Simulation summary

Within r²SCAN on r²SCAN+rVV10 geometries, a surface Ru atom (bonded to 6 Al and 4 Ru, and to Ti of the adsorbate; 0.1 Å below the adsorbate-free surface's top heavy atom) beside reacted TiCl4 (split into Cl3Ti (on Al and Ru) and Cl (on Al and Ru)) on clean (110) surface of RuAl (surface coverage 1.00 nm⁻²) (remark: other products may be lower) is found to have a Bader charge of Ru (ground state) of -1.92 e and a Bader charge of Ru (with the core hole, counting its charge) of -1.83 e.

polar orthorhombic HfO2 (space group 29) with a cation-site Ti fraction of 6.25% ((001) film, +1% biaxial strain, one Hf30Ti2O64 SQS) was studied in DFT (PBEsol) (remark: not checked against measurements), where its mean static permittivity (at fixed strain) equals 26.1, its static permittivity normal to the film (at fixed strain) equals 26.3, its mean optical permittivity equals 5.28, its static permittivity along the long axis a (at fixed strain) equals 22.6, its static permittivity along b (at fixed strain) equals 29.5 and its static permittivity along the polar axis c (at fixed strain) equals 26.3.

Within HISS, an N dangling bond bonded to two Si, close to the interface of Si3N4 on (001) Si (3.0 Å into the amorphous Si3N4 from interface 1, total charge 0, reaction: N• + H2 → N-H + H) (remark: one path at one site in one model; the released atom ends up bonded, not free; an end point may not be fully relaxed; more than one step, with one saddle converged; the path dips below its end; not checked against measurements) is found to have a reverse barrier of 1.29 eV.

the gas-phase reaction In(tfac)3 → In(tfac)2 + tfac (tfac: trifluoroacetylacetonato) was studied in ωB97M(2)//PBE0-D3(BJ) (remark: not checked against measurements), where its bond dissociation enthalpy at 298 K equals 383.5 kJ/mol.

Within LAK on r²SCAN geometries, an In atom (with a share of the trapped electrons; neighbours O at 2.10, 2.11, 2.28 and 2.30 Å; nearest metal In at 2.80 Å; 2.7 Å from the defect) at interstitial H (charge -1; as a hydroxyl; nearest metals Ga at 2.4 Å, Ga at 2.6 Å, Zn at 2.6 Å, In at 2.7 Å and In at 2.8 Å) in amorphous 5:1:3 indium-gallium-zinc oxide (remark: such values missed their lab check, which had only other elements; a learned potential made the glass; it may ionize in a larger cell; metals trap two of the electrons, and in HSE06 such forms are almost never as stable as charge +1; includes a lasting rearrangement of the glass) is found to have a quadrupole coupling C_Q of ¹¹⁵In of 281 MHz and a field-gradient asymmetry η of 0.27.

CH2C(O)O on the (110) surface of molybdenum was studied in rev-vdW-DF2, where its net Bader charge on the adsorbate equals -1.23 e, its work function change on adsorption (one adsorbate per 1.12 nm²) equals -0.20 eV and its highest harmonic wavenumber of the adsorbate equals 3152 cm-1.

The reaction HfCp2Cl2 → C10H9Cl2Hf* + H* (by C-H scission; HfCp2Cl2 = dichlorobis(cyclopentadienyl)hafnium) on Pt(111) (clean surface) (cell footprint 1.07 nm²) was studied in r²SCAN+rVV10 (remark: its electronic state is in doubt), where its C-H distance at the transition state (a bond that the reaction breaks) equals 1.42 Å, its lower bound on the transition state's imaginary frequency equals 599 cm-1 and its zero-point correction to the transition-state energy (relative to the separated reactants) equals -0.17 eV.

The Ru interstitial (Ru_i) in hexagonal boron nitride was studied in HSE06 hybrid DFT (remark: a lower state may be missing; this method missed its lab check on levels), where its zero phonon line (hole capture at charge 0) equals 2.80 eV, its relaxation energy (hole capture at charge 0) equals 0.74 eV, its mean phonon energy (hole capture at charge 0) equals 92 meV, its lower bound on the Huang Rhys factor (hole capture at charge 0) equals 8.0, its classical barrier to nonradiative capture (hole capture at charge 0) equals 1.43 eV and its emission peak if radiative (hole capture at charge 0) equals 2.06 eV.

Within r²SCAN + transition-state theory with r²SCAN vibrations, a Si vacancy (V_Si) in palladium monosilicide (PdSi) (#62) (remark: this method missed its lab check on diffusion in compounds) is found to have a log10 of the defect's own diffusion coefficient in cm²/s at 300 °C (along a) of -11.0.

Within rev-vdW-DF2//r²SCAN+rVV10, the etch step (*Ge)2(*SiH)GeH + H2O(g) → (*Ge)(*SiH)GeH(OH) + *GeH (H2O breaking the Ge-Ge back bond) on (100)-(2×1) Si0.5Ge0.5 with one H on each dimer atom (simulation cell with a 1.22 nm² cross-section parallel to the surface) (remark: r2SCAN+rVV10 missed its lab check on barriers; one random arrangement of the alloy) is found to have an activation barrier (from the adsorbed state) of 1.58 eV, a transition-state energy (relative to the separated reactants) of 1.37 eV, a reverse barrier of 0.67 eV and an overall barrier (largest rise from any state to a later one) of 1.58 eV.

Within transition-state theory on HSE06-D3(BJ)//r²SCAN+rVV10, the reaction SiHCl3 → SiHCl2* + Cl* on amorphous Al2O3 with 7.2 OH/nm² (1.11 nm² slab cell, gas phase at 10 Pa) (remark: r2SCAN+rVV10 missed its lab check on sticking probabilities; a product has no bond to the surface, and might desorb; includes a surface proton's move; one patch of a glass that a learned potential made; other bonds change too; the product can fall back, so it assumes a further step that takes 1 s; the slab has a lower form; with estimated vibrations) is found to have a log10 of the net rate per site in s⁻¹, ignoring competing reactions (150 °C) of 1.1, a log10 of the net rate per site in s⁻¹, ignoring competing reactions (250 °C) of -1.7, a log10 of the net rate per site in s⁻¹, ignoring competing reactions (350 °C) of -3.6 and a log10 of the net rate per site in s⁻¹, ignoring competing reactions (450 °C) of -5.0.

CH2C(O)O on the (211) surface of rhodium was studied in RPBE//rev-vdW-DF2 (remark: the same calculation in rev-vdW-DF2 missed its lab check), where its formation energy (against CH4(g), H2O(g) and H2(g)) equals 3.28 eV.